Calculated properties

| Compound | Case | Functional | Remark | Segregation-induced change in GB specific resistance [fΩ m²] | ASR (area-specific resistance) [fΩ m²] | Average reflection probability R [%] | Landauer conductance per unit area [×10¹⁵ S/m²] |
|---|---|---|---|---|---|---|---|
| fcc Cu with N at its Σ27 (115)[1-10] symmetric tilt grain boundary | interstitial occupancy, solute areal density of 1.0×10¹⁴ cm⁻² | PBEsol + Landauer transport | the same calculation in r2SCAN missed its lab check on pure metals' clean boundaries; may depend on the cell's size; may not be converged; the boundary changed form in its last relaxation | 0.157 | 0.279 | 24.0 | 0.8605 |
| P_Ni substitutional defect at the (111) twin boundary of MnP-type NiSi | boundary loaded with 0.88 solute atoms per nm² | LAK + Landauer transport | the same calculation in r2SCAN missed its lab check on pure metals' clean boundaries; may not be converged | -0.16 | 1.47 | 47.1 | 0.3209 |
| Co substituting for Al at the Σ11 (113)[1-10] symmetric tilt grain boundary in L12 Al3Sc | 1.81 solute atoms per nm² | r²SCAN + Landauer transport | this method missed its lab check on pure metals' clean boundaries; the solute hardly binds there; the solute's site lies off the boundary plane; what a magnetic solute adds depends strongly on the functional; the functionals differ on the solute's moment; may not be converged | 0.11 | 1.85 | 51.4 | 0.2783 |
| aluminum at the Σ7 twist grain boundary on the (0001) plane of hcp ruthenium | sitting substitutionally on Ru positions, solute excess counted as 2.26 solute atoms per nm² | LAK + Landauer transport | the same calculation in r2SCAN missed its lab check on pure metals' clean boundaries; may not be converged | 0.174 | 0.807 | 57.8 | 0.7156 |
| Ti-substituted Σ5 (210)[001] STGB (Al site) of CsCl-type NiAl | boundary loaded with 5.45 solute atoms per nm² | r²SCAN + Landauer transport | this method missed its lab check on pure metals' clean boundaries; may not be converged | 0.474 | 1.29 | 56.8 | 0.4397 |
| Ni solute at the bcc Mo Σ17(530)[001] STGB | sitting substitutionally on Mo positions, solute excess counted as 3.46 solute atoms per nm² | r²SCAN + Landauer transport | this method missed its lab check on pure metals' clean boundaries; may not be converged | -0.079 | 0.781 | 48.4 | 0.6191 |
| Ta substituting for Si at the (112)[1-10] symmetric tilt grain boundary in C11b MoSi2 | 1.22 solute atoms per nm² | LAK + Landauer transport | the same calculation in r2SCAN missed its lab check on pure metals' clean boundaries; the functionals differ widely on the added resistance; may not be converged; sensitive to the cell, as the crystal has few channels | -1.2 | 15.2 | 63.8 | 0.04208 |
| Ru at the (221)[1-10] Σ9 STGB of fcc Rh | sitting substitutionally on Rh positions, solute excess counted as 1.15 solute atoms per nm² | LAK + Landauer transport | the same calculation in r2SCAN missed its lab check on pure metals' clean boundaries; may not be converged | 0.018 | 0.415 | 48.5 | 1.170 |
| Mg at the Σ3 (111)[1-10] symmetric tilt grain boundary in bcc W | sitting substitutionally on W positions, solute excess counted as 2.87 solute atoms per nm² | PBEsol+SOC + Landauer transport | the same calculation in r2SCAN missed its lab check on pure metals' clean boundaries; the functionals differ widely on the added resistance; may not be converged | 0.14 | 1.58 | 55.5 | 0.3518 |
| Ta substituting for Al at the Σ3 (111)[1-10] symmetric tilt grain boundary in CsCl-type RuAl | boundary loaded with 1.62 solute atoms per nm² | PBEsol + Landauer transport | the same calculation in r2SCAN missed its lab check on pure metals' clean boundaries; the solute hardly binds there; the solute's site lies off the boundary plane; may not be converged | -0.12 | 1.37 | 65.5 | 0.4774 |
| Co at the Σ3(111)[1-10] coherent twin boundary in fcc Ir | sitting substitutionally on Ir positions, solute excess counted as 5.21 solute atoms per nm² | r²SCAN + Landauer transport | this method missed its lab check on pure metals' clean boundaries; what a magnetic solute adds depends strongly on the functional; may not be converged | 0.248 | 0.346 | 39.6 | 1.144 |
| substitutional Sn on Al sites at the θ-CuAl2 (112)[1-10] symmetric tilt boundary | boundary loaded with 1.21 solute atoms per nm² | r²SCAN + Landauer transport | this method missed its lab check on pure metals' clean boundaries; may include another fault beside the boundary; a lower structure may exist; may not be converged | 0.012 | 0.600 | 37.4 | 0.6230 |
| Ta substituting for Si at the (131) twin boundary in C54 TiSi2 | 1.37 solute atoms per nm², with a the shortest axis and c the longest | LAK + Landauer transport | the same calculation in r2SCAN missed its lab check on pure metals' clean boundaries; may not be converged | -0.020 | 1.89 | 54.2 | 0.2874 |